Simulation summary

orthorhombic La5P4Sb (Immm, orthorhombic), on the lattice of La5As4Sb
functional: MS-PBEl
N(E) within ~0.2 eV of EF: 0.061 states/eV per atom

CuAu5In2 (Pmm2), -2% biaxial strain in the (010) plane
functional: PBEsol
remark: doubtful: the k-mesh, or the interpolation on it, may be too coarse
N(E) within ~0.2 eV of EF: 0.328 states/eV per atom

Y2SnC (P63/mmc), -2.4% uniaxial strain along [11-20]
functional: HSE06
N(E) within ~0.2 eV of EF: 0.299 states/eV per atom
strain energy: 6.150 meV atom⁻¹
stress along the uniaxial loading direction (positive for tension): -3.567 GPa

hexagonal Hf6SnBi2 (P-62m, hexagonal), +1.5% uniaxial strain along [0001]
functional: r2SCAN+D3(BJ)
N(E) within ~0.2 eV of EF: 0.345 states/eV per atom